With r2SCAN+rVV10, we obtain for fluorinated monoclinic ZrO2(001) with 7.5 bridging fluorine atoms per nm², after adsorbing 0.9 HF molecules per nm² (1.07 nm² cell) (remark: from a provisional projection) a mean ICOHP of the intact O–Zr back bonds before modification, for surface O bonded to 1 H of the added atoms of -6.78 eV and an avg. ICOHP (O–Zr back bonds, intact), after modification, surface O bound to 1 added H of -4.29 eV.